DFT results

According to HSE06 hybrid DFT, RbB4CN3 [#194] has a calculated least direct gap of 2.31 eV and a calculated band gap with spin-orbit coupling of 2.31 eV. At the r2SCAN meta-GGA level, Ba6Sb2O [#140] shows a formation energy of -1.17 eV per atom. At the the study of a defect in DD-RSH-CAM (with r2SCAN+rVV10's lattice and size correction) level, hydrogen at an interstitial site (H_i) in AlGa5O9 [#147] shows an interstitial hydrogen's donor level below the conduction-band bottom, by DD-RSH-CAM of 0.48 eV, a defect's acceptor level by DD-RSH-CAM, above the valence-band top of 6.05 eV, a defect's deepest level by DD-RSH-CAM, from the nearer band edge of 0.48 eV and a formation energy of interstitial H⁺ at the valence-band top, from H2 gas, by DD-RSH-CAM of -3.04 eV. At the r2SCAN+rVV10 level, HfSc2MgTe6 [#12] shows a density of 5.93 g/cm³, an energy above competing phases of 36 meV/atom and a cohesive energy of 4.38 eV/atom. At the r2SCAN meta-GGA level, CaIn3GeN5 [C2221] shows a volume of 14.8 Å³ per atom. At the r2SCAN+rVV10 level, a La2SrO4(01-18) slab [#166] shows a surface energy of 1.02 J/m². According to r2SCAN meta-GGA, Hf4Zr16O37S [P1] has a shear modulus of 79 GPa and a Young's modulus of 207 GPa. At the r2SCAN meta-GGA level, NiCo4MnMg3 [#74] shows a net magnetic moment of 1.11 μB per atom. According to a learned potential, on slabs that it relaxed and DFT didn't, ZrTaC2 [R-3m] has a mean surface energy of the equilibrium shape, from slabs that a learned potential relaxed and DFT didn't of 2.05 J/m², a share of the equilibrium shape on its main form of face, from slabs that a learned potential relaxed and DFT didn't of 100 %, a flatness of the equilibrium shape, from slabs that a learned potential relaxed and DFT didn't of 1, an elongation of the equilibrium shape, from slabs that a learned potential relaxed and DFT didn't of 1.01 and a sphericity of the equilibrium shape, from slabs that a learned potential relaxed and DFT didn't of 0.81. At the r2SCAN+rVV10 level, a SbI(10-1) slab [#12] shows a surface energy of 0.19 J/m². At the r2SCAN meta-GGA level, Zr2InKTe4 [#166] shows a calculated band gap of 0.00 eV. According to r2SCAN meta-GGA, Hf2Pb3O10 [#60] has a volume of 13.1 Å³ per atom.